Computed values

Ra2Sn (Fm-3m) / G0W0 with spin-orbit coupling / computed band-gap energy: 0.23 eV
Pb3MoO6 (Cmc21) / HSE06 / computed band-gap energy: 3.80 eV
stannite Cu2ZnSiTe4 (I-42m) / HSE06 / computed band-gap energy: 1.12 eV; vs measured: band gap 1.47 eV (tetragonal)
LaGa2AlN4 (P3_121) / HSE06 / computed band-gap energy: 3.02 eV
β-LuBO3 / HSE06 / computed band-gap energy: 7.00 eV
LuMgCrO4 (Imma) / HSE06 / computed band-gap energy: 4.43 eV
HgIn2GeP4 (I-42m) / HSE06 / computed band-gap energy: 1.08 eV
NaCaB4C4 (I422) / r²SCAN / computed band-gap energy: 0.00 eV
NaCdBS3 (Cc) / r2SCAN+rVV10 / computed band-gap energy: 3.10 eV
NaCu2AsSe4 (I-42m) / HSE06 / computed band-gap energy: 1.22 eV
Ba3Al2ThO8 (Pc) / HSE06 / computed band-gap energy: 5.82 eV
HfTa11C6 (P31m) / r²SCAN / computed band-gap energy: 0.00 eV
Sr3LuBi3 (Pnma) / r2SCAN+rVV10 / computed band-gap energy: 1.31 eV
MgB2 (I4_1/amd) / r²SCAN / computed band-gap energy: 0.00 eV; vs measured: MgB2 (P6/mmm): band gap 0 eV (a metal, no gap)
Si3N4 (P6_3/m) / HSE06 / computed band-gap energy: 5.54 eV; vs measured: Si3N4 (amorphous): band gap 5.0 eV (298 K)
In2AlN3 (Cc) / r2SCANh / computed band-gap energy: 1.72 eV
Zn4SiO6 (I-42d) / HSE06 / computed band-gap energy: 3.79 eV
MgCdS2 (P3m1) / HSE06 / computed band-gap energy: 2.44 eV
C2ON2 (Pbcn) / HSE06 / computed band-gap energy: 6.68 eV
HfTeS (C2/m) / r²SCAN / computed band-gap energy: 0.25 eV
Hf3GaN (Cmcm) / PBEsol / computed band-gap energy: 0.00 eV
Ba2Hg(BO3)2 (C2/m) / r2SCAN0 / computed band-gap energy: 4.69 eV
SiBAs (Imm2) / r²SCAN / computed band-gap energy: 0.61 eV
bixbyite Al2O3 (Ia-3) / HSE06 / computed band-gap energy: 7.32 eV; vs measured: Al2O3 (α, R-3c): band gap 8.8 eV (direct)
MgMnV(BO3)2 (Pnn2) / HSE06 / computed band-gap energy: 3.15 eV
GaSiTe (R-3m) / HSE06 with spin-orbit coupling / computed band-gap energy: 1.00 eV
TaNS (P2_13) / HSE06 / computed band-gap energy: 2.52 eV
ThMnFe3P12 (R-3) / r²SCAN / computed band-gap energy: 0.00 eV
ReNBr2 (Imm2) / HSE06 / computed band-gap energy: 1.89 eV
KNa5(O2)3 (Amm2) / DD-r2SCANH / computed band-gap energy: 6.78 eV
Lu2PtC (R-3m) / HSE06 (remark: without spin-orbit coupling) / computed band-gap energy: 0.00 eV
Y2O2Te (I4/mmm) / DD-r2SCANH with spin-orbit coupling / computed band-gap energy: 2.15 eV